DFT results

MVS run on CaTi2O4-type magnesium aluminate, iridium-for-aluminum substitution, 1 out of 12 finished: calculated widest gap in the density of states around EF = 3.940 eV, calculated HOMO-LUMO energy gap ΔEHL = 3.940 eV
PBEsol run on AlInSc4N6 [Pmm2, No. 25], neutral nitrogen-site vacancy (site 4 of 6), 48-atom simulation cell, with respect to the elemental phases finished: energy of formation = 2.36 eV
HSE06 run on In2STe2 [Cm, No. 8] finished: unit-cell edge length a = 7.551 Å, length of lattice vector b = 12.75 Å, lattice constant c = 4.397 Å
r²SCAN run on AuNiPdTi (100) [I-4m2, No. 119], thickness t = 7.7 Å finished: electronic DOS in a window of about ±0.2 eV centered on the Fermi energy = 0.874 states/eV per atom
r2SCAN+rVV10 run on WMoSeTe3 [P3m1], Bi substituting for Mo (site 1 of 2), 1 in 6 finished: calculated HOMO-LUMO energy gap ΔEHL = 0.000 eV
PBEsol run on calcium pyroniobate (Ca2Nb2O7) [C2/m, No. 12], (110) facet, thickness t = 10.9 Å finished: surface energy σ = 0.74 J/m²
vdW-DF-C09 run on Ga3In2P4As [Cm, No. 8] finished: calculated widest gap in the density of states around EF = 0.332 eV, calculated HOMO-LUMO energy gap ΔEHL = 0.332 eV
r²SCAN run on Ni5SrP2 [Immm, No. 71] finished: enthalpy of formation = -0.58 eV/atom